Calculated properties

Calculations on NiWP<sub>2</sub> in P6<sub>3</sub>/mmc, #194 with PET-OMat-S (machine-learned potential) yield a V/N of 13.7 Å³/atom.

Calculations on NaBaAgSnS<sub>4</sub> in I-4, #82 (at 3 GPa) with r²SCAN yield a V/N of 24.2 Å³/atom.

With SevenNet-0 (machine-learned potential), we obtain for Sc2AsPO6 in R3m a V/N of 14.8 Å³/atom.

With r²SCAN, we obtain for Ga<sub>4</sub>NAs<sub>2</sub>Sb in I-4, #82 a V/N of 20.6 Å³/atom.

With SCAN+rVV10, we obtain for MoNi<sub>2</sub>Al in P4/mmm, #123 a V/N of 12.1 Å³/atom.

With PBEsol, we obtain for SrCd<sub>3</sub>O<sub>4</sub> in Pm-3m, #221 a V/N of 13.8 Å³/atom.

Calculations on MoRhCu<sub>2</sub> in P4/mmm, #123 with r²SCAN yield a V/N of 13.2 Å³/atom.

With r²SCAN, we obtain for BaLaNO in Cm, #8 a V/N of 20.0 Å³/atom.

With rev-vdW-DF2, we obtain for Au<sub>2</sub>SbTe in Amm2, #38 (remark: doubtful: it relaxed to a cell whose proportions differ from the given one's by over 8%) a V/N of 24.5 Å³/atom.

With r²SCAN, we obtain for Sn<sub>6</sub>SiC in P3m1, #156 a V/N of 28.3 Å³/atom.

Calculations on ordered Cs<sub>0.5</sub>Rb<sub>0.5</sub>LiHgTe<sub>2</sub> in Cmm2, #35 with PBEsol yield a V/N of 34.1 Å³/atom.

With HSE03, we obtain for HfV4W in F-43m a V/N of 14.9 Å³/atom.